We ran r²SCAN on an UPO4Cl(001) slab (Cmcm) (slab thickness = 7.0 Å) and found that its ionization potential (IP) is 5.55 eV. We ran HISS on a neutral Ge-on-Te antisite in Ba4GeTeI2 (P2/m) (32-atom cell) and found that its calculated electronic gap between occupied and empty levels is 0.000 eV, its cell spin magnetic moment is 2 μB and its maximum site-projected spin moment is 0.435 μB.